Formula  Space group  System  Functional  Remark  Result
PdAl₆Ge₂  #157  point defect V_Ge×, calculated in a cell of 27 atoms  hybrid DFT (HSE06)  -  density of states within about 0.4 eV of the Fermi energy 0.233 states/eV per atom
SrCo₂PAs  #107  -  PBEsol+DMFT  -  largest long-lived d-shell local moment in the paramagnetic state 0.261 μ_B; largest instantaneous d-shell magnetic moment 1.409 μ_B; ratio of the quasiparticle effective mass to the band mass 1.416
Zr₄FeGa(110)  #124  film 13.7 angstroms in thickness  hybrid DFT (HSE06)  -  electron work function 3.06 eV
Hf₅Ge₃  #193  point defect Sb_Ge, substitution level 1/12  r²SCAN+SOC  doubtful: it includes the strain energy of another functional's geometry  substitutional energy 0.74 eV
LaAgOSe  P4/nmm  (100) surface, 8.2 Å film  vdW-DF2  -  E_vac − E_VBM 4.24 eV
Zr₂Co₂Sn  #127  -  DFT (LDA)  -  density of states within about 0.2 eV of the Fermi energy 0.796 states/eV per atom
Co₅Ni₆Cu  #65  point defect Ga_Co (site 2 of 3), substitution level 1/15  HSEsol  doubtful: the run may have ended in a false, metastable or unconverged electronic or spin state  density of states within about 0.4 eV of the Fermi energy 0.324 states/eV per atom; DOS spin polarization near EF -32.03 %; total spin magnetic moment of the cell 40.55 μ_B
ordered GaTe₀.₃₇₅Se₀.₆₂₅  -  point defect As_Se (site 1 of 5) in a sheet, 6.67% As substitution  DFT (r2SCAN)  doubtful  electron affinity (EA) 5.36 eV
Zn2SeTe  I-42m  -  DFT (r2SCAN)  -  enthalpy of formation -0.69 eV per atom
ordered Al₀.₅In₀.₅S  #31  -  TASK  -  calculated band gap 2.81 eV
Ca₂PtAu  #38  point defect Ca_Au×, 24 atoms per supercell, pure elements as reference  PET-OMAD-S (machine-learned potential)  -  defect formation enthalpy ΔHf 2.15 eV
In3Al2N4As  R3m  -  DFT (PBEsol)  -  min. optical phonon freq. at Γ (imag. as negative) 43.26 cm⁻¹